Simulation summary

Crystal; Space group; System; Method; Remark; ²⁹Si a_iso [MHz]; Anisotropic part b of the silicon-29 hyperfine interaction (where A∥ = a + 2b) [MHz]
elemental silicon; -; Ga-Ga pair (Ga_Si–Ga_Si), charge -1, spin 1/2, about D3d symmetry, nucleus: Si with 4 Si at 2.34 to 2.36 Å, 3.88 Å from the atom with the most spin, mean of 12 alike; DD-PBE0 on HSE06 geometries; the isotropic part lacks core polarization; 0.91; 0.17
4H-carborundum; P6₃mc, #186; Zn substituting for Si (Zn_Si), 4H polytype, charge -1, spin 1/2, on the hexagonal site of Si, about Cs symmetry, nucleus: Si with 4 C at 1.86 to 1.90 Å, 1.86 Å from the atom with the most spin, mean of 2 alike; PBEsol on HSE06 geometries; "a mean over unlike nuclei or directions; the isotropic part lacks core polarization"; 15.9; -0.71